Simulation summary

| crystal | symmetry | system | functional | result |
|---|---|---|---|---|
| thallium copper gold oxide TlCu4Au3O12 | Im-3 | (100) surface plane | r2SCAN meta-GGA | surface energy 1.60 J/m^2 |
| barium hafnium oxide Ba2HfO4 | I4/mmm | - | a fit to the RPA's screening (on r²SCAN's bands) | range-separation parameter of the model dielectric function 1.40 Å⁻¹ |